Simulation summary

## HgCd2SSe2 in Cmc2_1, (010) slab, t_film = 11.0 Å
PBEsol results
ionization energy: 5.6 eV

## Ga6P4AsSb in Pm
r2SCAN results
lattice parameter along the a axis: 6.863 Å
lattice parameter b: 3.960 Å
c-axis length: 9.711 Å

## Ga2In2NSb3 in C2, carbon at the nitrogen position (C_N), 1 out of 4
r2SCAN results
ΔE_sub: 1.7 eV

## GaZn3AgS5 in P1, thallium at the zinc position (Tl_Zn) (site 4 of 6), 1 out of 12
r2SCAN results
total spin magnetic moment of the cell: 1 Bohr magnetons
largest local magnetic moment (spin contribution): 0.206 Bohr magnetons